First-principles data

Formula; Space group; Functional; Reflectivity at 450 nm [%]; Reflectivity at 550 nm [%]; Reflectivity at 633 nm [%]; Reflectivity at 650 nm [%]
SnPt₃La₂Si₄; P4̄m2; r2SCAN; 47; 50; 47; 48